DFT results

the gas-phase ion-pair formation e⁻ + Mn(MeCp)(CO) → Mn(CO)⁺ + MeCp⁻ + e⁻
functional: ωB97M-V//ωB97X-D3(BJ)
remark: not checked against measurements
minimum energy thermochemically required for the reaction at 0 K: 8.26 eV

the gas-phase dissociative electron attachment e⁻ + aniline → C6H6N (SMILES [NH]c1ccccc1) + H⁻
functional: PBE0-D3(BJ)//ωB97X-D3(BJ)
remark: not checked against measurements
minimum energy thermochemically required for the reaction at 0 K: 3.20 eV

copper (space group Fm-3m), pair of substitutional Mg and Cl atoms on the Cu sublattice, 108-site supercell, pair separation 2.51 Å, lattice-site separation 2.53 Å, 4 common host neighbors
functional: r²SCAN
minimum Cl-Cu distance: 2.56 angstrom
distance of the chlorine atom from its nominal lattice position: 0.06 angstrom

amorphous indium gallium zinc oxide with an atomic ratio of In:Ga:Zn = 2:1:2, O atom (neighbours Zn at 1.90 Å (which has 3 O), In at 2.21 Å (4 O), In at 2.27 Å (4 O), In at 2.37 Å (6 O); 2.87 Å from the defect) at an O vacancy (charge +1; the missing O was bonded to 1 In and 3 Zn; nearest metals In at 2.2 Å, Zn at 2.2 Å, Zn at 2.3 Å, Zn at 2.5 Å and Zn at 3.7 Å)
functional: LAK on r²SCAN geometries
remark: a learned potential made the glass; it may ionize in a larger cell; this form is never the stable one in HSE06
l = 0 component of the spin population in the atom's PAW augmentation sphere: 0.010 electrons
α minus β p-electron population in the atom's PAW sphere: 0.062 electrons

InAs (space group F-43m), slip by 1/6[11-2] on (111), in the glide set
functional: HSE06 on r²SCAN geometries
remark: not checked against measurements; the cell has little or no gap
unstable SFE with out-of-plane relaxation only: 1054 mJ/m²
GSFE at full slip (normal relaxation only): 31.1 mJ/m²

gas-phase DEA reaction InFBr2 + e⁻ → InFBr⁻ + Br
functional: B2GP-PLYP-D3(BJ)//ωB97X-D3(BJ)
remark: not checked against measurements
minimum energy thermochemically required for the reaction at 0 K: -0.17 eV

SiO2 on (1-100)-oriented GaN, Ga atom (bonded to 4 N at 1.94 to 1.96 Å; 6.3 Å into the GaN from the interface) in a stack
functional: PBEsol ΔSCF on HSE06 geometries
remark: atoms' shifts narrowly missed their lab check; one small model of the interface
gallium 2p binding energy minus its average over the interior of the GaN: 0.00 eV
Ga 2p BE shift due to initial-state effects, relative to the average BE inside the GaN: 0.00 eV
ΔBE(Ga 2p) from final-state screening (vs. GaN interior average): 0.00 eV

gas-phase DEA reaction InClBr2 + e⁻ → InClBr⁻ + Br
functional: ωB97M-V//ωB97X-D3(BJ)
remark: not checked against measurements
minimum energy thermochemically required for the reaction at 0 K: -0.19 eV

bare W(110), benzaldehyde adsorbed, 1.13 nm² cell, gas at 10 Pa
functional: transition-state theory on rev-vdW-DF2//r²SCAN+rVV10
remark: this method missed its lab check on desorption
log10 of the equilibrium site occupancy (fraction of sites) by the intact molecule at 250 °C, neglecting reactions: 0.0

Al at the Σ11(332)[1-10] STGB in bcc Mo, substitutional at Mo site, 1.07 solute atoms/nm²
functional: PBEsol + Landauer transport
remark: the same calculation in r2SCAN missed its lab check on pure metals' clean boundaries; may not be converged
additional specific resistance due to the solute: -0.034 fΩ m²
RA: 0.851 fΩ m²
average reflection probability R: 51.5 %
area-normalised Landauer conductance, G/A: 0.6050 ×10¹⁵ S/m²

(0001) face of ruthenium with 25% of its hcp hollows filled by oxygen in a 2×2 superstructure, C atom (bonded to 3 H and N; C-N 1.42 Å; one of 2 alike) of intact adsorbed ZrCp(NMe2)3, adsorbate coverage of 0.99 per nm²
functional: PBEsol ΔSCF on r²SCAN+rVV10 geometries
remark: not checked against measurements
C 1s XPS chemical shift vs. C bonded to 3 H and N in gas-phase CpZr[N(CH3)2]3 (adsorbate-free surface work function added): -0.59 eV

amorphous ZrO2, reaction Zr-O + NH3 → Zr-NH2 + H-O of one molecule with one Zr-O bond, at one 2.02 Å bond picked for a low transition state, with the attacked Zr bonded to 6 O, and the leaving O to 3 Zr at angles of 130° and 132° to the bond
functional: r²SCAN on r²SCAN+rVV10 geometries
remark: barely checked against measurements; a learned potential made the glass; other bonds change too; probably about 0.2 eV too low, to judge by coupled cluster on molecules; the search is unsure in glasses with a metal; the attacked bond doesn't fully break
transition-state energy relative to the gas-phase molecule and pristine glass: 0.90 eV

4H-SiC (space group P63mc), Al on Si's site, 4H polytype, charge -1, on the Si site with 4 C at 1.89 to 1.90 Å, atom: Si with 4 C at 1.85 to 1.90 Å, 3.1 Å from the defect
functional: r²SCAN
ground-state Bader charge of Si: 2.73 e
Si Bader charge variation ΔQ with respect to the perfect lattice: 0.00 e

reaction Ti(CH3CH(CH3)O)3(NH3)* → Ti(CH3CH(CH3)O)3* + NH3* on N/Ti-terminated TiN(100)
functional: harmonic transition-state theory on RPBE//rev-vdW-DF2
remark: the saddle is mainly another motion than the bond's breaking
log10 of the forward rate coefficient in s⁻¹ at 200 °C: 11.0
log10 of the forward rate coefficient in s⁻¹ at 300 °C: 11.3
log10 of the forward rate coefficient in s⁻¹ at 400 °C: 11.6
log10 of the backward rate constant in site⁻¹ s⁻¹ at 300 °C and unit coverages: 4.3

(0001) LaF3 surface, reaction La* + 3 F* + H2O(g) → La vacancy + LaF2(OH)(g) + HF(g) at a top La atom (originally bonded to 9 F), 1.33 nm² slab cell
functional: r²SCAN+rVV10
remark: this method missed its lab check on which materials etch
energy change of the overall reaction per etched atom: 7.02 eV

vapor-phase conversion of SiCl4 and Si2H6 into SiHCl3 and SiH3SiH2Cl by exchange of ligands
functional: CCSD(T)//ωB97X-D3(BJ)
remark: not checked against measurements
ΔH‡ (298 K, singlet path, vs. separated reactants): 188.7 kJ mol⁻¹

RhCl(CO)2···CH3OH precursor complex on the gas-phase protolysis pathway to Rh(CH3O)(CO)2 + HCl, spin multiplicity 1
functional: ωB97X-D3(BJ)
H-Cl bond distance (bond that forms during the reaction): 2.30 angstrom
Mayer bond index of the H-Cl bond that the reaction creates: 0.09

O vacancy near the SiO2/Si0.5Ge0.5(001) interface, with Si0.5Ge0.5 strained to Si, z = 2.1 Å into a-SiO2 (z = 0 at interface 2), bonding neighbors: 2 Si
functional: HSE06
remark: one site in one model; one charge is only metastable; the defect moves or rebonds away from this site; this method missed its lab check
ε(+2/0) − E_VBM, a-SiO2: 3.41 eV
conduction band minimum of amorphous SiO2 minus the (+2/0) charge transition level: 4.07 eV
E_t − E_v (+1/0), Si0.5Ge0.5: -1.58 eV
thermodynamic transition level (+1/0), energy below the conduction band edge of Si0.5Ge0.5: 2.32 eV
ε(+1/0) − E_VBM, a-SiO2: 2.96 eV
conduction band minimum of amorphous SiO2 minus the (+1/0) charge transition level: 4.51 eV

host O atom near the interface of a-Al2O3 on a-InGaZn4O7, 1.3 Å into the amorphous Al2O3 from interface 2, total charge +1, reaction: O-H → H on another O, sought towards the channel's middle
functional: HSE06
remark: one path at one site in one model; the products have a lower arrangement; not checked against measurements
backward barrier: 0.33 eV

supported Ag_3 cluster on 1L HfS2 (1T polytype), energetically best mounded or standing shape
functional: r²SCAN+rVV10
minimum intra-cluster Ag-Ag bond length: 2.63 angstrom
nearest-neighbor distance to a surface S atom: 2.51 angstrom
total Bader charge of the cluster: 0.61 e
m_s of the cluster (Hirshfeld, net): 0.0 μB
cluster adhesion energy referenced to the unrelaxed gas-phase cluster in its supported shape (positive means bound): 2.78 eV

AgAuZn2 (space group Fm-3m)
functional: RPBE
remark: not checked against measurements
ballistic conductance per unit area across the (001) plane: 0.852 ×10¹⁵ S/m²
ballistic conductance per unit area across the (110) plane: 0.833 ×10¹⁵ S/m²
ballistic conductance per unit area across the (111) plane: 0.864 ×10¹⁵ S/m²
orientation-averaged ballistic conductance per unit area: 0.848 ×10¹⁵ S/m²

the reaction N2* → 2 N* on Al-terminated Al3Ta(110)
functional: rev-vdW-DF2
N···N distance in the TS, breaking bond: 1.79 angstrom
abs(ν_imag) at the TS, rigid slab: 456 cm^-1
net Bader charge of the adsorbate at the transition state: -3.17 e
ZPE(TS) − ZPE(reactant state): -0.04 eV

surface reaction MoO(OH)Br2_ads → MoOBr2_ads + OH_ads on tetragonal MoSi2(112), Si termination
functional: harmonic transition-state theory on optB88-vdW//rev-vdW-DF2
remark: the same calculation in rev-vdW-DF2 missed its lab check on barriers; the surface itself rearranges
log10 of the forward rate coefficient in s⁻¹ at 200 °C: 11.6
log10 of the forward rate coefficient in s⁻¹ at 300 °C: 11.8
log10 of the forward rate coefficient in s⁻¹ at 400 °C: 12.0
log10 of the backward rate constant in site⁻¹ s⁻¹ at 300 °C and unit coverages: 5.3

CCN adsorbate on the Ni/Si-terminated NiSi(111) facet
functional: rev-vdW-DF2
q_Bader(ads): -3.09 e
adsorption-induced work function shift Δφ for a surface area of 1.16 nm² per adsorbate: 0.06 eV
maximum harmonic vibrational wavenumber of the adsorbate: 1233 cm^-1

gas-phase reaction Al(CH3CH(CH2)CH3)2Cp → Al(CH3CH(CH2)CH3)2 + Cp
functional: CCSD(T)//PBE0-D3(BJ)
remark: not checked against measurements
molar enthalpy of reaction at 298 K: 338.9 kJ mol⁻¹

gas-phase reaction ZnMe(OEt) → Zn(OEt) + Me
functional: a collision-limit estimate on PBE0-D3(BJ)
remark: not checked against measurements
log10 k_∞ (s⁻¹), upper bound, 200 °C: -16.1
log10 k_∞ (s⁻¹), upper bound, 300 °C: -10.1
log10 k_∞ (s⁻¹), upper bound, 400 °C: -6.0

the gas-phase dissociative ionization e⁻ + WH2Cl3 → WHCl3 + H⁺ + 2 e⁻
functional: B2GP-PLYP-D3(BJ)//ωB97X-D3(BJ)
remark: not checked against measurements; a structure keeps a stray imaginary mode
minimum energy thermochemically required for the reaction at 0 K: 15.73 eV

SiH2(NHtBu)2 adsorbed on bare α-quartz SiO2(0001), closed by siloxane bridges, coverage 0.70 per nm², intact
functional: r²SCAN+rVV10
shortest adsorbate-surface H(ads)···O(surf) contact (non-bonded): 2.32 angstrom

gaseous Al(O)H, name: hydridooxoaluminium
functional: binary-encounter-Bethe (BEB) theory on Hartree-Fock orbitals with an ωB97M-V threshold
remark: not checked against measurements
total electron impact ionisation cross-section at 70 eV: 5.50 Å²
total electron impact ionisation cross-section at 100 eV: 5.29 Å²
total electron impact ionisation cross-section at 200 eV: 4.16 Å²
total electron impact ionisation cross-section at 500 eV: 2.43 Å²
total electron impact ionisation cross-section at 1000 eV: 1.47 Å²

sublimation Rh2(C11H19N2)4(s) → Rh2(C11H19N2)4(g) (C11H19N2 has SMILES CC(C)(C)c1cc(C(C)(C)C)[n-]n1), molecular solid, C2/c, 2 f.u. per primitive cell
functional: rev-vdW-DF2
remark: this method missed its lab check on differences between like compounds; probably too high, as the crystal has no thermal expansion or disorder
S_gas − S_solid at 298 K and 1 bar: 259 J/(mol K)

low-density non-crystalline InGaZnO4 (mass density 4.75 g/cm³), O atom (bonded to 2 In and 1 Ga; 3.40 Å from the defect) at an O vacancy (charge +2; the missing O was bonded to 3 In and 1 Ga; nearest metals In at 2.0 Å, Ga at 2.2 Å, In at 2.4 Å, In at 2.8 Å and Zn at 3.5 Å)
functional: r²SCAN
remark: not checked against measurements; a learned potential made the glass; without the cell's charged background, about 0.2 eV higher per unit of positive charge; with the core hole its sign may differ
O 1s BE shift (initial state only) vs. mean O BE of the defect-free film: -0.22 eV
initial-state O 1s core-level binding energy shift relative to the same atom in the defect-free structure: 0.10 eV

one Br atom on free-standing monolayer h-BN with a divacancy
functional: r²SCAN+rVV10
remark: r2SCAN+rVV10 missed the one such barrier measured; bonds of the sheet break open; only between two bound sites, not for getting free; leaving the opening costs more
barrier to cross the sheet from the site where it first adsorbs: 0.84 eV